{"formula": "zirconium(IV) bromide", "sg": "P2/c, No. 13", "case": "+3% biaxial strain in the (001) plane", "xc": "LDA", "volume [Å³/atom]": 30.4}